## Cu1 O2 Sr1 [Cmcm, no. 63]
PBE results
volume: 14.7 Å³/atom

## bcc K
WC results
density of states within about 0.2 eV of the Fermi level: 0.727 states/eV per atom
mean Fermi velocity: 8.382 10⁵ m/s

## hexagonal La₂O₃(0001) slab [P-3m1, no. 164], 6.0 Å film
r²SCAN results
remark: doubtful: it includes the strain energy of another functional's geometry
surface energy: 0.77 J/m2

## O1 Zn1, (10-10) surface slab, about 14 Å thick, with Cd for the outermost Zn
HSE06@PBE results
theoretical smallest direct gap: 2.019 eV

## Co1 Mo1 Ni3 V1 [C2, no. 5]
PET-OMat-S (machine-learned potential) results
formation energy: -0.12 eV/atom

## Ge1 Si5(1 0 0) slab [Imm2, no. 44], 7.7 Å film, hydrogen-capped
PBE results
theoretical band gap: 1.19 eV

## ZrSi2 [Fddd]
r²SCAN results
density of states within about 0.2 eV of the Fermi level: 0.316 states/eV per atom

## ordered In₀.₅Ga₀.₅P₀.₅Sb₀.₅(11-20) slab [R3m, no. 160], 6.3 Å film
PBE+D3(BJ) results
remark: doubtful: the gap is so narrow that the bands may be crossed or inverted
theoretical smallest direct gap: 0.251 eV